Computed values

crystal	symmetry	system	theory	remark	result
hydroxylated (-111) surface of monoclinic ZrO2, with 4.5 bridging OH groups per nm²	-	reaction O-H* + Zr(NMe2)4 → O-Zr(NMe2)3* + HNMe2 (Zr(NMe2)4 = tetrakis(dimethylamido)zirconium), 1.33 nm² surface unit cell, gas-phase pressure of 10 Pa	transition-state theory on r²SCAN+rVV10	this method missed its lab check on sticking probabilities; a lower path may exist; includes a rearrangement of the surface	activation energy of the reaction from the adsorbed state, from the local Arrhenius slope at 250 °C 0.42 eV; log10 of the frequency factor for reaction of the adsorbed molecule in s⁻¹ at 250 °C 13.4; log10 of the forward rate constant from the adsorbed state (s⁻¹) at 250 °C 9.3
MoOF6²⁻ (aq)	-	pentagonal dipyramidal, spin singlet	B3LYP-D4/C-PCM with no outer waters	-	length of the shortest Mo–F bond 1.970 angstrom; longest Mo–F bond 2.012 angstrom; molybdenum–oxo bond distance 1.689 angstrom
low-density amorphous InGaZnO4 (5.53 g/cm³)	-	Zn atom (bonded to 4 O; 3.54 Å from the defect) at interstitial H (charge -1; as H on metal; nearest metals Zn at 1.7 Å, In at 1.9 Å, Zn at 3.0 Å, Ga at 3.3 Å and Ga at 3.5 Å)	HSE06 on r²SCAN geometries	such values missed their lab check; a learned potential made the glass; usually not the lowest form at this charge	⁶⁷Zn quadrupole coupling C_Q (eQV_zz/h) 44.2 MHz
Nb/N co-substituted tetragonal HfO2 of space group P42/nmc, with Nb on 3.12% of cation sites and N on 1.56% of anion sites	-	fully relaxed Hf31NbO63N supercell, one special quasi-random structure	r²SCAN+rVV10	-	cell volume normalized per cation site 32.97 Å³
the reaction ZrCpCl* → ZrCl* + (Cp)* on Si-terminated ZrSi2(021) (axes c < a < b)	-	-	harmonic transition-state theory on rev-vdW-DF2	this method missed its lab check on barriers; DFT didn't follow the whole path	log10 of the forward rate coefficient in s⁻¹ at 200 °C -4.3; log10 of the forward rate coefficient in s⁻¹ at 300 °C -1.1; log10 of the forward rate coefficient in s⁻¹ at 400 °C 1.1; common logarithm of the rate constant of the back reaction in s⁻¹ per site, at 300 °C and unit coverages 7.4
thermal ALD of CuAl2 on Al-terminated θ-CuAl2(001) from Cu(P(CH3)3)(acac), then Al(N(CH3)2)3, then H2	-	doses: 10 Pa for 2 s then 100 Pa for 10 s then 100 Pa for 10 s, with 5 s purges, acac: acetylacetonate	a mean-field microkinetic model on rev-vdW-DF2 (worse than guessing on published processes)	this model missed its lab check; the precursor already loosens a ligand as it lands; the model has no sink for the precursor's carbon, so any that stays limits growth; saturation is unsure, as dense layers rebuild the surface; no growth of CuAl2, with solid Al2O3 favoured; that may be false, as this functional puts deposition too far uphill	net areal density of Al atoms added per cycle at 100 °C 0.00 atoms/nm²; net areal density of Cu atoms added per cycle at 100 °C 0.00 atoms/nm²
reaction Nb(N(CH3)2)2* → Nb(CH3NCH2)(N(CH3)2)* + H* on Si-terminated NbSi2(10-12)	-	-	RPBE//rev-vdW-DF2	this method puts whole depositions too far uphill	energy change of the surface reaction, each species adsorbed on its own 0.11 eV
wurtzite aluminum nitride	P63mc, #186	complex of a H interstitial and a missing Al atom, charge -2, Cs symmetry, local vibrational mode: the 2nd highest of 3, a bend or wag of H across its bond to N	PBEsol at r²SCAN's lattice	-	harmonic frequency ω 981 cm^-1
bare (110) face of molybdenum	-	tricarbonyl(cycloheptatriene)molybdenum adsorbed on a full inhibitor layer of butylphosphonic acid (bound by BuPO3H2 → PC4H10O3* + ½ H2; 5.9 per nm²), less one molecule per cell,, surface cell area 1.54 nm²	optB88-vdW//r²SCAN+rVV10	not checked against measurements; the reference layer relaxed to a lower form	molecular adsorption energy, E(surface + molecule) − E(surface) − E(molecule) -0.75 eV
clean RuAl(110)	-	surface Ru atom (bonded to 6 Al and 4 Ru, and to C of the adsorbate; 0.1 Å above the adsorbate-free surface's top heavy atom) beside intact adsorbed CF3, adsorption density 1.00 nm⁻²	PBEsol ΔSCF on r²SCAN+rVV10 geometries	its lab check passed, but had no case like this; its calibration, in a metal, may not carry over; at best metastable, as a reacted form is lower	Ru 3d5/2 binding energy (referenced to the Fermi level, calibrated to one measured line) 278.99 eV
gas-phase reaction e + GaO → Ga⁺ + O + 2e	-	-	r²SCAN-D4//ωB97X-D3(BJ)	not checked against measurements	thermochemical threshold at 0 K 10.52 eV
solution equilibrium C4H6O5 ⇄ C4H5O5⁻ + H⁺ (solvent: water)	-	ligand, in any protonation state: L-malate	r²SCAN-D4/SMD//B3LYP-D4 with 12 explicit outer waters	the method's mean absolute error on like measurements is 2.0 log units	acid dissociation constant (pKa) at 25 °C 5.4
*CCHCHO + *O → *CCHCO + *OH on Co(0001)	-	-	RPBE//rev-vdW-DF2	not checked against measurements	energy change of the surface reaction, each species adsorbed on its own 0.47 eV
amorphous SiO2 surface bearing 4.1 OH groups per nm²	-	RuO4 adsorbed on a full inhibitor layer of butanoic acid (bound by nPrCOOH + OH* → C4H7O2* + H2O; 3.4 per nm²), surface cell area 1.45 nm²	HSE06-D3(BJ)//r²SCAN+rVV10	not checked against measurements; one patch of a glass that a learned potential made; the slab has a lower form	molecular adsorption energy, E(surface + molecule) − E(surface) − E(molecule) -0.54 eV
Co(iPr-amd)2 adsorbed on Si-terminated CoSi2(111) precovered with 5.4 Cl per nm²	-	1.49 nm² cell, iPr-amd: N,N'-diisopropylacetamidinate	RPBE//rev-vdW-DF2	the same calculation in rev-vdW-DF2 missed its lab check on clean surfaces; includes a transfer of charge that depends on the cell, and is probably overstated; may be bound too weakly, as this method favours another spin	E_ads (negative if bound) -0.47 eV
transfer of one O atom from adsorbed CH3C(O)2CHC(CH3)O to the Ru(0001) surface to leave adsorbed acetylacetonate	-	acac: acetylacetonate	harmonic transition-state theory on rev-vdW-DF2	this method missed its lab check on barriers	log10 of the forward rate coefficient in s⁻¹ at 200 °C 11.5; log10 of the forward rate coefficient in s⁻¹ at 300 °C 11.9; log10 of the forward rate coefficient in s⁻¹ at 400 °C 12.2; common logarithm of the rate constant of the back reaction in s⁻¹ per site, at 300 °C and unit coverages 1.4
interstitial H in non-crystalline In-Zn oxide of metal ratio In:Zn = 2:1	-	168-atom supercell, sample 5, E_F at the CBM, referenced to ½H2	DD-PBE0	a learned potential made the glass; not checked against measurements	E_form (q = +1, most stable site) -1.29 eV; most-stable-site formation energy (charge -1, only hydridic H counted at -1) 0.40 eV
gaseous MoF3	-	name: molybdenum trifluoride	r²SCAN-D4//ωB97X-D3(BJ)	not checked against measurements; a ground state's spin is unsure	AEA 1.17 eV; vertical electron detachment energy of the anion 2.23 eV
uncovered TiN(100) compared with amorphous SiO2 having an OH density of 4.1 nm⁻²	-	initial uptake of tetrakis(dimethylamido)molybdenum after the inhibitor aniline (100 Pa; a full layer wherever it stays), under 10 Pa of precursor	transition-state theory on rev-vdW-DF2//r²SCAN+rVV10 (no better than guessing on published processes)	this method missed its lab check on sticking probabilities; first steps on ideal surfaces, not a film's selectivity; one patch of a glass that a learned potential made; the slab has a lower form; this approach missed its lab check on selectivity; uptake on SiO2 may be too high; uptake on TiN(100) is rough	decimal log of the ratio of uptake rates on TiN(100) and on SiO2 at 150 °C -56.9; decimal log of the ratio of uptake rates on TiN(100) and on SiO2 at 250 °C -48.1; decimal log of the ratio of uptake rates on TiN(100) and on SiO2 at 350 °C -42.1
zirconium diboride	P6/mmm, #191	AlB2 structure, sheared on the (0001) plane in the [1-100] direction, all other stresses zero	PBEsol	not checked against measurements; in r2SCAN an instability sets in before the peak	engineering shear strain at peak shear stress 28 %
gas-phase reaction [FeI2]2 → 2 FeI2	-	-	a collision-limit estimate on ωB97M-V//PBE0-D3(BJ)	not checked against measurements; spin-contaminated; a ground state's spin is unsure	log10 of an upper bound on the high-pressure rate constant in s⁻¹ at 200 °C 1.0; log10 of an upper bound on the high-pressure rate constant in s⁻¹ at 300 °C 4.1; log10 of an upper bound on the high-pressure rate constant in s⁻¹ at 400 °C 6.3
amorphous Ta2O5 surface bearing 4.7 OH groups per nm²	-	reaction RuCp2 → Ru(C5H5)* + C5H5* (RuCp2 = bis(cyclopentadienyl)ruthenium), 1.27 nm² surface unit cell, gas-phase pressure of 10 Pa	transition-state theory on rev-vdW-DF2//r²SCAN+rVV10	this method missed its lab check on sticking probabilities; one patch of a glass that a learned potential made; the saddle may be that of another motion; the slab has a lower form; with estimated vibrations	log10 of the forward rate constant from the adsorbed state (s⁻¹) at 250 °C -11.7
CF2 on clean TiN(100)	-	molecular adsorption, coverage 0.86 nm⁻²	RPA@PBEsol//r²SCAN+rVV10	not checked against measurements	adsorption energy E_ads (negative = exothermic) -1.87 eV
reaction Co(EtCp)2(g) + SiHCl3(g) → CoSi(s) + 2 cyclo[C(CHCH3)CHCHCHCH](g) + 3 HCl(g)	-	-	rev-vdW-DF2	this method missed its lab check, putting depositions too far uphill	ZPE-uncorrected reaction energy (electronic energies only) 3.04 eV; reaction free energy at 200 °C with each gas at 1 bar 0.64 eV; reaction free energy at 300 °C with each gas at 1 bar 0.20 eV; reaction free energy at 400 °C with each gas at 1 bar -0.24 eV